Computed values

* Mg8Zr (I4/mmm): r2SCAN+rVV10 formation energy 0.05 eV per atom
* HfGe7F32 (I-43m), no spin: optB86b-vdW formation energy -2.56 eV per atom